crystal  space group  case  functional  remark  result
HgMgSe₂  P-4m2  sulfur on the selenium site, site fraction 1/16  PBE+D3(BJ)  -  substitutional energy -0.34 eV
Ga₂PAs  Cm  -  DFT (PBE)  -  volume 22.3 Å³ per atom
BSbO₄ (100) surface  I-4  9.6-Å-thick slab  r2SCAN meta-GGA  -  γ_surf 1.25 J/m2
HgCd₂Cl₆  C2/m  -  DFT-LDA  -  calculated Eg^dir 2.625 eV
GaAl₃As₃Bi  R3m  neutral aluminum vacancy (next to 1 As and 3 Bi), supercell of 32 atoms  WC  doubtful: the moment doesn't fit the electron count, so bands are partly filled on this k-mesh  total magnetization of the cell 0.877 μB; maximum local spin moment 0.162 μB
VTiO₄ (100) surface  I-4m2  3.7-Å-thick slab  DFT (PBE)  -  WF 4.61 eV
Al₂GaSb₃ (11-20) surface  P3m1  4.4-Å-thick slab  DFT (PBE)  -  E_vac − E_CBM 3.73 eV
Nb₂SSe₃  P3m1  neutral boron interstitial, pure-element reservoirs, 24-atom supercell  PET-OMAD-S (machine-learned potential)  doubtful: it includes the strain energy of another functional's geometry  defect formation energy 0.45 eV
CdLi₅NaBr₈  Immm  -  DFT (PBEsol)  -  static εr 12.7
NiPt  R-3m  (11-20) surface, 8.0 Å film  DFT-LDA  -  density of states within about 0.2 eV of the Fermi energy 1.855 states/eV per atom; spin polarization P close to the Fermi level -45.26 %; maximum local spin moment 0.799 μB
CuPt-ordered GaInP₂  R3m  -  r2SCAN meta-GGA  -  volume 23.0 Å³ per atom
CuAu-ordered AlGaAs₂  -  -  GFN1-xTB (tight binding)  -  volume 22.8 Å³ per atom